Q: What does DFT-HSE06 give for HgPdO2 [C2/m]?
A: The theoretical smallest direct gap is 2.60 eV, the calculated density is 9.35 g/cm3 and the signed distance to the hull of all other phases (positive above) is 42 meV atom⁻¹.

Q: What does r2SCAN+U give for CdFe2CrO6 [P1]?
A: The volume per atom is 10.7 Å^3/atom.

Q: What does DFT-r2SCAN give for Pd4Pt3Cu4 [C2/m]?
A: The calculated density is 13.72 g/cm3 and the DOS at the Fermi level is 0.77 per eV per atom.

Task: estimate the DFT-HSE06 result for AgLuTe2 [R3m].
Answer: volume per atom 31.4 Å^3/atom

Task: estimate the DFT-r2SCAN result for ordered Cs0.5Rb0.5CrCl3 [P21].
Answer: magnetic moment 0.00 Bohr magnetons per atom

Task: estimate the r2SCAN+rVV10 result for WSeS [P-3m1].
Answer: calculated density 8.42 g/cm3 and signed distance to the hull of all other phases (positive above) 11 meV atom⁻¹

Task: estimate the DFT-PBE result for Li2EuTe2 [I4/mmm].
Answer: magnetic moment 1.40 Bohr magnetons per atom

Q: What does DFT-r2SCAN give for SrLu4O7 [Cm]?
A: The magnetic moment is 0.00 Bohr magnetons per atom.

Task: estimate the r2SCAN+rVV10 result for OsO3F2 [Ima2].
Answer: theoretical band-gap energy 2.65 eV

Q: What does DFT-HSE06 give for ZnWO4 [F-43m]?
A: The theoretical smallest direct gap is 6.67 eV.

Task: estimate the HSEsol result for Al2Se3 [Cmc21].
Answer: theoretical smallest direct gap 3.09 eV, calculated density 4.18 g/cm3 and signed distance to the hull of all other phases (positive above) 23 meV atom⁻¹
Experimentally, Al2Se3 (defect wurtzite, P63mc) has a band gap of 3.1 eV (300 K). Experimentally, Al2Se3 (α) has a density of 3.91 g/cm³.

Q: What does DFT-PBE give for NaCoAsO4 [P21]?
A: The E_f is -1.28 eV atom⁻¹.

Task: estimate the r2SCAN+rVV10 result for Na2LiBi [P63/mmc].
Answer: volume per atom 26.8 Å^3/atom

Q: What does DFT-r2SCAN give for MgNiO2 [R-3m]?
A: The incompressibility is 191 GPa.

Q: What does DFT-PBE give for Mg2AlTaO6 [R3]?
A: The calculated density is 5.66 g/cm3, the signed distance to the hull of all other phases (positive above) is 47 meV atom⁻¹ and the atomisation energy per atom is 6.16 eV atom⁻¹.

Q: What does an optimally tuned hybrid with spin-orbit coupling give for Mg3BeSe4 [I-42m]?
A: The theoretical band-gap energy is 4.58 eV.

Q: What does DFT-r2SCAN give for TlBiF6 [P-6]?
A: The E_f is -2.29 eV atom⁻¹.

Task: estimate the r2SCAN+rVV10 result for Cs7Sn2I8Br3 [P4/mmm].
Answer: E_f -1.44 eV atom⁻¹

Q: What does r2SCAN, of the electrons alone, at long wavelengths give for CuAu3S2 [P-1]?
A: The n is 2.836 and the optical anisotropy Δn is 0.264.

Q: What does DFT-r2SCAN give for BaZnPb [P63/mmc]?
A: The calculated density is 6.87 g/cm3, the signed distance to the hull of all other phases (positive above) is 19 meV atom⁻¹, the atomisation energy per atom is 2.66 eV atom⁻¹ and the DOS at the Fermi level is 0.14 per eV per atom.

Task: estimate the r2SCANh result for CuPt-ordered InGaP2 [R3m].
Answer: theoretical band-gap energy 1.60 eV
Measurements on InGaP2 (R3m) find a band gap of 1.85 eV (CuPt-ordered, 298 K, ordered alloy, smallest gap observed).

Task: estimate the r2SCAN+rVV10 result for Rb3TaMn2As4 [Cm].
Answer: E(lowest non-FM order) − E(FM) -68 meV per magnetic atom

Q: What does r2SCAN+rVV10 give for Rb2MgTe4 [I-42d]?
A: The E_f is -0.86 eV atom⁻¹.

Q: What does DFT-r2SCAN give for ThMnSiO [P4/nmm]?
A: The calculated density is 7.96 g/cm3, the signed distance to the hull of all other phases (positive above) is 58 meV atom⁻¹, the atomisation energy per atom is 6.06 eV atom⁻¹ and the DOS at the Fermi level is 0.09 per eV per atom.